1. gaseous Hf(GeH3)(NMe2)3, name: tris(dimethylamido)(germyl)hafnium: ωB97X-D3(BJ) d(Hf–Ge) 2.746 Å, centre-to-ligand Hf–N distance 2.022 Å, ∠Ge–Hf–N 106 °, ∠N–Hf–N 113 °